First-principles data

crystal & symmetry & case & method & MLIP-BTE ⟨κ$_{lat}$⟩ at 300 K [W m⁻¹ K⁻¹] & phonon thermal conductivity in the direction of highest conductivity at 300 K from Boltzmann transport calculations with an ML potential [W m⁻¹ K⁻¹] & smallest principal value of the MLIP-based BTE lattice thermal conductivity tensor at 300 K [W m⁻¹ K⁻¹] & ratio of maximum to minimum directional lattice thermal conductivity at 300 K from the Boltzmann transport equation with a machine learning interatomic potential & average isotopically pure lattice thermal conductivity at 300 K (BTE, machine-learning potential) [W m⁻¹ K⁻¹] & average phonon linewidth-to-frequency ratio at 300 K from the Boltzmann transport equation with a machine-learned interatomic potential [%] \\
\hline
PdPtS2 & P42/m & temperature: 300 & Boltzmann equation in PET-MAD, on a structure that the potential relaxed and DFT didn't & 22.64 & 24.38 & 19.18 & 1.27 & 24.55 & 0.25 \\
Zn4SbTe2I & I-42m & temperature: 300 & Boltzmann equation in PET-MAD, on a structure that the potential relaxed and DFT didn't & 2.92 & 2.96 & 2.82 & 1.05 & 2.94 & 2.93 \\